Calculated properties

Compound; Space group; Theory; B0 [GPa]
Pd₂NiSn₄; R3̄m, no. 166; SevenNet-l3i5 (machine-learned potential); 84
Sr₃AsClBr₂; P4/mmm, no. 123; LDA; 39
Re₃Pt₅; Cmmm, no. 65; SevenNet-0 (machine-learned potential); 307
TiAgSi₂; P4/nmm, no. 129; PBEsol; 135
BaSb2O6; C2/c; SevenNet-0 (machine-learned potential); 96
FeRh₂Pt₃; P3m1, no. 156; MACE-MPA-0 (machine-learned potential); 234
Ca₂LaBiO₆; R3̄, no. 148; MACE-MPA-0+D3(BJ) (machine-learned potential); 110
Cd4HgZnS6; P3m1; Stillinger-Weber (force field); 69
CaSn₂S₃; P3̄m1, no. 164; r2SCAN; 60
Hf₂NiSi₂; C2/m, no. 12; PBEsol; 176
Cu₂ZnVS₄; I4̄2m, no. 121; PET-OMat-S (machine-learned potential); 77
TiRhP; Pnma, no. 62; PBEsol; 228